Calculated properties

compound, symmetry, functional, result
Ir4O15Sr7, No. 4, DFT-r2SCAN, m_h* (∥ b) 6.1 m_0; effective hole mass along a direction tilted 2° from the normal to the b–c plane 6.3 m_0; m_h at 2° to [001] 36 m_0
CsF12In3Tl2, No. 166, DFT-r2SCAN, hole eff. mass (ab plane) 20 m_0
CaCdCl2O2Sr, No. 8, DFT-r2SCAN, m_h* (∥ a) 2.1 m_0; m_h* (∥ b) 5.4 m_0; out-of-plane hole effective mass (⊥ ab) 5.6 m_0
CrN4Tb2, No. 11, DFT-r2SCAN, m_h* (∥ b) 0.72 m_0; effective hole mass along a direction 2° from the a axis 3.2 m_0; hole effective mass m_h* at 2° from the (001) normal 4.6 m_0
NpS4SnTl2, No. 10, r2SCAN+rVV10, hole effective mass along a direction 17° from [101] 0.27 m_0; m_h* (∥ b) 0.29 m_0; hole effective mass along a direction 13° from [10−1] 1.5 m_0
K2MgNp2S6, No. 12, r2SCAN+rVV10, effective hole mass along a direction 5° from the a axis 6.2 m_0; hole effective mass m_h* at 5° from the (001) normal 48 m_0
Pu2ScTe6Tl3, No. 12, r2SCAN+rVV10, out-of-plane hole effective mass (⊥ ab) 0.43 m_0; m_h* (∥ b) 0.73 m_0; m_h* (∥ a) 0.76 m_0
Cl13PRe2, No. 11, r2SCAN+rVV10, m_h* (∥ b) 6.8 m_0; m_h* (∥ a) 12 m_0
Cu2F6NiRb2, No. 12, r2SCAN+U, m_h at 2° to [001] 2.5 m_0; m_h* (∥ b) 11 m_0; effective hole mass along a direction tilted 2° from the normal to the b–c plane 28 m_0
I4K2NaRb, No. 10, r2SCAN+rVV10, m_h* (∥ b) 2.3 m_0; hole effective mass along a direction 4° from [101] 2.4 m_0; hole effective mass along a direction 4° from [10−1] 2.5 m_0
Mg2B2O5 (magnesium pyroborate), No. 1, DFT-r2SCAN, hole effective mass along a direction 21° from [101] 1.5 m_0; hole effective mass at 11° from the b axis 5.3 m_0; effective hole mass along a direction tilted 22° from the normal to the b–c plane 15 m_0
Ac2Te6Tl3U, No. 12, r2SCAN+rVV10, effective hole mass along a direction 8° from the a axis 17 m_0; m_h* (∥ b) 36 m_0